First-principles data

[r²SCAN] amorphous Ga-Zn mixed oxide with a molar Ga-to-Zn ratio of 2:1, Ga atom (bonded to 4 O; 2.93 Å from the defect) at an O vacancy with one H 4.1 Å away (charge -1; as H on metal; the missing O was bonded to 2 Ga and 1 Zn; the metals nearest to the vacant site are Zn at 1.3 Å, Ga at 1.4 Å, Ga at 2.5 Å, Ga at 3.3 Å and Ga at 3.7 Å) (remark: not checked against measurements; a learned potential made the glass; metals trap two of the electrons; includes a lasting rearrangement of the glass; without the cell's charged background, about 0.2 eV higher per unit of positive charge; with the core hole its sign may differ): initial-state Ga 1s binding-energy shift (relative to its element's mean in the defect-free film) = -0.03 eV, initial-state Ga 1s binding-energy shift (relative to the same atom without the defect) = -0.16 eV